Simulation summary

formula	symmetry	case	functional	remark	hole effective mass (harmonic mean over directions) [m_0]
C3I3N3	R-3c, no. 167	-	r2SCAN+rVV10	doubtful	2.983
carbon dioxide	Pa-3, no. 205	at 2 GPa	HSEsol	doubtful	3.820